DFT results

Within binary-encounter-Bethe (BEB) theory on Hartree-Fock orbitals with an ωB97M-V threshold, gaseous RhOBr2 (name: dibromooxorhodium) (remark: not checked against measurements; Hartree-Fock's electronic state may differ from DFT's) is found to have a total electron-impact ionization cross section at 100 eV of 12.3 Å², a total electron-impact ionization cross section at 200 eV of 9.86 Å², a total electron-impact ionization cross section at 500 eV of 5.87 Å² and a total electron-impact ionization cross section at 1000 eV of 3.59 Å².
Within binary-encounter-Bethe (BEB) theory on Hartree-Fock orbitals with an ωB97M-V threshold, gaseous CFBr (name: bromofluoromethylene) (remark: not checked against measurements) is found to have a total electron-impact ionization cross section at 100 eV of 6.19 Å², a total electron-impact ionization cross section at 200 eV of 5.01 Å², a total electron-impact ionization cross section at 500 eV of 3.00 Å² and a total electron-impact ionization cross section at 1000 eV of 1.83 Å².
gaseous SiCl3(OMe) (name: trichloro(methoxy)silane) was studied in binary-encounter-Bethe (BEB) theory on Hartree-Fock orbitals with an ωB97M-V threshold (remark: not checked against measurements), where its total electron-impact ionization cross section at 100 eV equals 14.7 Å², its total electron-impact ionization cross section at 200 eV equals 11.7 Å², its total electron-impact ionization cross section at 500 eV equals 6.85 Å² and its total electron-impact ionization cross section at 1000 eV equals 4.14 Å².
gaseous SnMe2(OH)2 (name: dihydroxodimethyltin) was studied in binary-encounter-Bethe (BEB) theory on Hartree-Fock orbitals with an ωB97M-V threshold (remark: not checked against measurements), where its total electron-impact ionization cross section at 100 eV equals 12.4 Å², its total electron-impact ionization cross section at 200 eV equals 10.0 Å², its total electron-impact ionization cross section at 500 eV equals 5.96 Å² and its total electron-impact ionization cross section at 1000 eV equals 3.63 Å².
Within binary-encounter-Bethe (BEB) theory on Hartree-Fock orbitals with an ωB97M-V threshold, gaseous SnBr3I (name: tribromoiodotin) (remark: not checked against measurements) is found to have a total electron-impact ionization cross section at 100 eV of 18.1 Å², a total electron-impact ionization cross section at 200 eV of 13.3 Å², a total electron-impact ionization cross section at 500 eV of 7.37 Å² and a total electron-impact ionization cross section at 1000 eV of 4.36 Å².
Within binary-encounter-Bethe (BEB) theory on Hartree-Fock orbitals with an ωB97M-V threshold, gaseous FeOBr (name: bromooxoiron) (remark: not checked against measurements; its ionization threshold is unsure; Hartree-Fock's electronic state may differ from DFT's) is found to have a total electron-impact ionization cross section at 100 eV of 7.81 Å², a total electron-impact ionization cross section at 200 eV of 6.47 Å², a total electron-impact ionization cross section at 500 eV of 4.02 Å² and a total electron-impact ionization cross section at 1000 eV of 2.51 Å².
gaseous RhOF2 (name: difluorooxorhodium) was studied in binary-encounter-Bethe (BEB) theory on Hartree-Fock orbitals with an ωB97M-V threshold (remark: not checked against measurements; Hartree-Fock's electronic state may differ from DFT's), where its total electron-impact ionization cross section at 100 eV equals 7.05 Å², its total electron-impact ionization cross section at 200 eV equals 6.51 Å², its total electron-impact ionization cross section at 500 eV equals 4.33 Å² and its total electron-impact ionization cross section at 1000 eV equals 2.76 Å².
gaseous ZrClBr3 (name: tribromochlorozirconium) was studied in binary-encounter-Bethe (BEB) theory on Hartree-Fock orbitals with an ωB97M-V threshold (remark: not checked against measurements; Hartree-Fock's electronic state may differ from DFT's), where its total electron-impact ionization cross section at 100 eV equals 16.7 Å², its total electron-impact ionization cross section at 200 eV equals 12.7 Å², its total electron-impact ionization cross section at 500 eV equals 7.25 Å² and its total electron-impact ionization cross section at 1000 eV equals 4.34 Å².
Within binary-encounter-Bethe (BEB) theory on Hartree-Fock orbitals with an ωB97M-V threshold, gaseous TiCl3(OSiMe3) (name: trichloro(trimethylsiloxo)titanium) (remark: not checked against measurements; Hartree-Fock's electronic state may differ from DFT's) is found to have a total electron-impact ionization cross section at 100 eV of 23.5 Å², a total electron-impact ionization cross section at 200 eV of 18.7 Å², a total electron-impact ionization cross section at 500 eV of 11.0 Å² and a total electron-impact ionization cross section at 1000 eV of 6.65 Å².
Within binary-encounter-Bethe (BEB) theory on Hartree-Fock orbitals with an ωB97M-V threshold, gaseous Si(OH)2(OMe)2 (name: dihydroxydimethoxysilane) (remark: not checked against measurements) is found to have a total electron-impact ionization cross section at 100 eV of 13.9 Å², a total electron-impact ionization cross section at 200 eV of 11.7 Å², a total electron-impact ionization cross section at 500 eV of 7.22 Å² and a total electron-impact ionization cross section at 1000 eV of 4.46 Å².
gaseous AlH2Me (name: dihydrido(methyl)aluminium) was studied in binary-encounter-Bethe (BEB) theory on Hartree-Fock orbitals with an ωB97M-V threshold (remark: not checked against measurements), where its total electron-impact ionization cross section at 100 eV equals 6.63 Å², its total electron-impact ionization cross section at 200 eV equals 4.95 Å², its total electron-impact ionization cross section at 500 eV equals 2.77 Å² and its total electron-impact ionization cross section at 1000 eV equals 1.65 Å².
Within binary-encounter-Bethe (BEB) theory on Hartree-Fock orbitals with an ωB97M-V threshold, gaseous GaF3(py) (name: trifluoro(pyridine)gallium) (remark: not checked against measurements) is found to have a total electron-impact ionization cross section at 100 eV of 15.4 Å², a total electron-impact ionization cross section at 200 eV of 13.5 Å², a total electron-impact ionization cross section at 500 eV of 8.68 Å² and a total electron-impact ionization cross section at 1000 eV of 5.51 Å².
Within binary-encounter-Bethe (BEB) theory on Hartree-Fock orbitals with an ωB97M-V threshold, gaseous SiH(OEt)3 (name: triethoxysilane) (remark: not checked against measurements) is found to have a total electron-impact ionization cross section at 100 eV of 22.7 Å², a total electron-impact ionization cross section at 200 eV of 18.5 Å², a total electron-impact ionization cross section at 500 eV of 11.1 Å² and a total electron-impact ionization cross section at 1000 eV of 6.78 Å².
gaseous IrCl2 (name: iridium dichloride) was studied in binary-encounter-Bethe (BEB) theory on Hartree-Fock orbitals with an ωB97M-V threshold (remark: not checked against measurements; Hartree-Fock's electronic state may differ from DFT's), where its total electron-impact ionization cross section at 100 eV equals 10.4 Å², its total electron-impact ionization cross section at 200 eV equals 8.32 Å², its total electron-impact ionization cross section at 500 eV equals 4.91 Å² and its total electron-impact ionization cross section at 1000 eV equals 2.99 Å².
Within binary-encounter-Bethe (BEB) theory on Hartree-Fock orbitals with an ωB97M-V threshold, gaseous AlH3(OH2) (name: aquatrihydridoaluminium) (remark: not checked against measurements) is found to have a total electron-impact ionization cross section at 100 eV of 6.37 Å², a total electron-impact ionization cross section at 200 eV of 4.85 Å², a total electron-impact ionization cross section at 500 eV of 2.77 Å² and a total electron-impact ionization cross section at 1000 eV of 1.67 Å².
Within binary-encounter-Bethe (BEB) theory on Hartree-Fock orbitals with an ωB97M-V threshold, gaseous RhO(OH)2 (name: dihydroxooxorhodium) (remark: not checked against measurements; Hartree-Fock's electronic state may differ from DFT's) is found to have a total electron-impact ionization cross section at 100 eV of 9.00 Å², a total electron-impact ionization cross section at 200 eV of 7.91 Å², a total electron-impact ionization cross section at 500 eV of 5.05 Å² and a total electron-impact ionization cross section at 1000 eV of 3.17 Å².